[DFT (LDA)] CdMgZnO3 (space group P1, triclinic) (remark: doubtful: it includes the strain energy of another functional's geometry): energy of mixing ΔE_mix (reference states: CdZn2O3 and CdMg2O3, both in space group R3) = 0.013 meV per atom